r2SCAN run on Sc4MgIn3 (I4/mmm) finished: heat of formation = -0.45 eV/atom
r2SCAN run on Zn3InGaO6 (R3m) finished: heat of formation = -1.79 eV/atom
r2SCAN run on thallium pentaphosphide (TlP5) (Pmc2_1) finished: heat of formation = -0.06 eV/atom
r2SCAN run on Fe5Ge2 (C2/m) finished: heat of formation = -0.01 eV/atom